RPBE gives lateral Zn diffusion within the coincidence-lattice interface of Rh(111) on N-terminated TiN(111) (16:13 lattice match, 13.9° rotation, strains of -0.4% and -0.4% in TiN) (remark: the same calculation in r2SCAN missed its lab check; an idealized interface) an activation energy including any defect formation (along [-101]) of 1.73 eV, an activation energy including any defect formation (along [1-21]) of 1.73 eV, an activation energy in the easiest direction minus the bulk's of -1.51 eV and an activation energy in the easiest direction minus the bulk's, plus the segregation energy of -1.88 eV.

transition-state theory on r2SCAN+rVV10 predicts that the reaction O-Si(SiCl3)Cl2* + glycol → O-Si(SiCl3)Cl(OCH2CH2OH)* + HCl (co-reactant's ligand exchange; following O-H* + Si2Cl6 → O-Si(SiCl3)Cl2* + HCl; the grafted Si is bonded to one O of the surface; SiCl3 = trichlorosilyl) on α-cristobalite SiO2(101) with 4.9 single silanols per nm² (1.63 nm² cell) (remark: this method missed its lab check on barriers; a higher saddle may lie on the way) has a log10 of the rate of crossing the barrier in s⁻¹ (from the gas at 1 Torr, per free site, 200 °C) of 4.0, a log10 of the rate of crossing the barrier in s⁻¹ (from the gas at 1 Torr, per free site, 300 °C) of 3.0, a log10 of the rate of crossing the barrier in s⁻¹ (from the gas at 1 Torr, per free site, 400 °C) of 2.3, a log10 of the rate constant of crossing the barrier in s⁻¹ (from the adsorbed state, 100 °C) of 5.6, a log10 of the rate constant of crossing the barrier in s⁻¹ (from the adsorbed state, 200 °C) of 7.0 and a log10 of the rate constant of crossing the barrier in s⁻¹ (from the adsorbed state, 300 °C) of 8.0.

r2SCAN-D4//ωB97X-D3(BJ) gives the gas-phase dissociation SbMe2(NEtMe) → SbMe(NEtMe) + CH3 (remark: not checked against measurements) a bond dissociation energy at 0 K of 2.19 eV.

hybrid DFT (HSE06) gives Lu on Hf's site next to Ta on Hf's site in monoclinic HfO2 (space group P21/c) (charge -1, spin 1/2, about C1 symmetry, nucleus: Lu with 7 O at 2.15 to 2.35 Å, part of the defect, 3.3 Å from the atom with the most spin) (remark: the isotropic part lacks core polarization) a principal ¹⁷⁵Lu hyperfine value (smallest in size) of 11.9 MHz, a principal ¹⁷⁵Lu hyperfine value (middle in size) of 12.6 MHz and a principal ¹⁷⁵Lu hyperfine value (largest in size) of 14.3 MHz.

harmonic transition-state theory on r2SCAN+rVV10//rev-vdW-DF2 predicts that bond scission in HCOOH* to give HCO* and OH* on Ru(0001) with a pre-existing CO adlayer of density 5.9 nm⁻² (simulation cell of 1.02 nm² in the surface plane) (remark: the same calculation in rev-vdW-DF2 missed its lab check on clean surfaces' barriers; any barrier to entering the layer is left out) has a log10 of the reaction probability per collision from the gas (300 °C, if the layer doesn't block it) of 0.0.

LAK with a full core hole on r2SCAN geometries gives an O atom (neighbours Zn at 1.93 Å (which has 3 O), Zn at 1.97 Å (4 O), Zn at 2.01 Å (4 O), Zn at 2.02 Å (4 O); 2.79 Å from the defect) at an O vacancy (charge 0; the missing O was bonded to 5 Zn; nearest metals Zn at 1.9 Å, Zn at 2.0 Å, Zn at 2.1 Å, Zn at 2.4 Å and Zn at 2.6 Å) in amorphous gallium-zinc oxide (1:5 Ga:Zn) (broadening width 1 eV, energies corrected to reproduce the experimental peak in ZnO) (remark: not checked against measurements; a learned potential made the glass) a peak cross-section of the O K-edge absorption (1st of 3 peaks) of 1.02 Mb, a peak cross-section of the O K-edge absorption (2nd of 3 peaks) of 0.92 Mb and a peak cross-section of the O K-edge absorption (3rd of 3 peaks) of 0.46 Mb.

PBE0-D3(BJ)/SMD//B3LYP-D4 predicts that Si nitride Si-N bond cleavage by HF$_{2}$⁻ (Si(OH)$_{3}$-NH$_{2}$ cluster, aqueous phase) (microsolvated by 2 extra waters, 1 mol/L etchant, associative route) (remark: this method missed its lab check; the change with temperature is unreliable; ωB97M-V's Si-N barriers are far below those from measured etch rates) has a log10 of the Eyring rate per bond in s⁻¹ (80 °C, 1 mol/L of etchant) of 5.5.

HSE06 on r2SCAN+rVV10 geometries gives monoclinic (P21/c) ZrO2 with Nd on 6.25% of the cation sites and compensating vacancies on 1.56% of the O sites (clamped to the polar phase's (111) plane at 0% biaxial strain, in its own lowest orientation, one quasi-random Zr30Nd2O63 cell) (remark: not checked against measurements; 4f levels left out) a highest filled level relative to the polar Pca21 film's (aligned at the anions) of -0.15 eV and a lowest empty level relative to the polar Pca21 film's (aligned at the anions) of -0.15 eV.

rev-vdW-DF2//r2SCAN+rVV10 predicts that the etch reaction PdCl2(s) + CF3COOH(g) → PdCl(CF3COO)(g) + HCl(g) of PdCl$_{2}$ bulk (space group Pnnm) (remark: only r2SCAN+rVV10 has a lab check's verdict) has an overall reaction energy per atom removed of 2.82 eV.

ωB97M-V on a saddle from the learned potential OrbMol-v2 gives the gas-phase reaction Mo(N(CH3)2)4 + cyclo[NHSiH2NHSiH2] → Mo(NHSiH2NHSiH2N(CH3)2)(N(CH3)2)3 (second reactant: a molecular model of a silazane ring of two Si; surface modeled: silicon nitride) (remark: not checked against measurements; DFT didn't confirm this saddle; a structure keeps a stray imaginary mode) a transition-state electronic energy relative to the separated reactants (singlet path, step 2 of 2) of -55.7 kJ/mol.

ωB97M-V/SMD//B3LYP-D4 with 12 explicit outer waters gives the aqueous equilibrium [TaO(OH)$_{4}$(H$_{2}$O)]⁻ + C$_{6}$H$_{6}$O$_{3}$ ⇌ [TaO(C$_{6}$H$_{5}$O$_{3}$)(OH)$_{3}$]⁻ + 2 H$_{2}$O (ligand, in any protonation state: maltolate) (remark: not checked against measurements, and ωB97M-V/SMD's mean absolute error on binding constants is 2.5 log units) a log10 of the equilibrium constant at 25 °C of 7.9 and a standard Gibbs energy of reaction at 25 °C of -45.0 kJ/mol.

hybrid DFT (HSE06) predicts that an Au-for-Sn substitution in rutile tin dioxide (space group P4$_{2}$/mnm) (spin magnetic moments of 0 and 1 μB in charge states +1 and 0, respectively) has a mass-weighted displacement ΔQ between the charge states (+1/0) of 1.76 amu^½ Å and a largest displacement of an atom between the charge states (+1/0) of 0.20 Å.